{"compound": "hydrogen-terminated GaN(0001) surface", "system": "neutral Mg atom on Ga's site, 75% H coverage of the top-layer atoms, lateral cell area 1.05 nm²", "method": "rev-vdW-DF2//r²SCAN+rVV10", "remark": "r2SCAN+rVV10 missed its lab check; includes a rearrangement of the surface; other bonds change too; the polar slab has an unscreened field", "segregation energy from the fifth atomic layer to the top atomic layer (a covered site) (negative if favourable) [eV]": -0.54}